With HISS, we obtain for the point defect Mg$_\text{Si}$ in 3C-SiC (net spin 2 μB at charge 0 and 1 μB at charge -1) (remark: such values missed their lab check) a vertical emission energy if radiative (electron capture at charge 0) of 1.25 eV, a vertical photoionization energy (electron release from charge -1) of 2.14 eV, a vertical emission energy if radiative (hole capture at charge -1) of 0.62 eV and a vertical photoionization energy (hole release from charge 0) of 1.50 eV.
Calculations on the point defect Ge$_\text{La}$ in hexagonal La$_2$O$_3$ (net spin 0 μB at charge -1 and 1 μB at charge -2) with DFT (r2SCAN) (remark: one charge is never the lowest (negative U); the host also self-traps holes; such energies were too low in their lab check) yield a vertical emission energy if radiative (hole capture at charge -2) of 2.19 eV.
With DD-r2SCAN, we obtain for the point defect Cl$_\text{C}$ in cubic diamond (C) (net spin 3 μB at charge 0 and 2 μB at charge -1) (remark: the spin is unsure; such values missed their lab check) a vertical emission energy if radiative (electron capture at charge 0) of 0.92 eV, a vertical photoionization energy (electron release from charge -1) of 1.83 eV, a vertical emission energy if radiative (hole capture at charge -1) of 3.76 eV and a vertical photoionization energy (hole release from charge 0) of 4.66 eV.
With DD-r2SCAN, we obtain for a V$_\text{O}$-Ca$_\text{Ga}$ pair in beta-Ga$_2$O$_3$ (on the Ga site with 6 O neighbours at a mean 2.00 Å and the O site with 3 Ga neighbours at a mean 1.87 Å, net spin 1 μB at charge 0 and 0 μB at charge -1, in a metastable form at charge 0) (remark: one charge is never the lowest (negative U); such values missed their lab check) a vertical emission energy if radiative (electron capture at charge 0) of 0.93 eV and a vertical photoionization energy (electron release from charge -1) of 3.95 eV.